DFT (r2SCAN) run on ZnSe (zinc selenide), complex of H in an interstitial position and a vacant Se site, charge -1, atom: Se with 4 Zn at 2.43 to 2.86 Å, 3.7 Å from the defect (remark: the vacancy's electrons may be shared out unevenly) finished: ground-state q_Bader(Se) = -0.81 e, Bader charge difference Δq of Se (defective minus pristine crystal) = -0.01 e